Simulation summary

Within HSE03, LaAlO₃ [P-6m2] is found to have a computed energy gap of 2.74 eV. In experiments on LaAlO3 (perovskite, R-3c), the band gap is 5.6 eV.